DFT results

Formula, Case, Functional, Remark, Result
fluorite calcium difluoride, "V_Ca-H_i associate, in its lowest form at each charge", DFT-HSE06, the supercell may bias an open shell's anisotropy; not checked against measurements, "ΔE^f (q = 0, hydrostatic, ΔV/V0 = -1.5%) 39 meV; ΔE^f (q = 0, hydrostatic, ΔV/V0 = +1.5%) -52 meV; ΔEf at -2% biaxial strain in the (001) plane, lowest-energy defect orientation, q = 0 -42 meV; ΔEf at +2% biaxial strain in the (001) plane, lowest-energy defect orientation, q = 0 -290 meV; strain-induced shift in formation energy for the lowest-energy defect orientation, uniaxial stress along [110], -1% strain, q = 0 -8 meV; strain-induced shift in formation energy for the lowest-energy defect orientation, uniaxial stress along [110], +1% strain, q = 0 -37 meV"
"InGaZnO4:Be (R3m, 11.1% substitution on the Zn site, [Be] = 1.4×10²¹ cm⁻³)", "crystal with Ga and Zn in separate layers, periodic array of neutral dopants, at the undoped r2SCAN lattice, no spin-orbit coupling", TASK on r2SCAN geometries, not checked against measurements, number of itinerant carriers in the host bands per dopant 0.00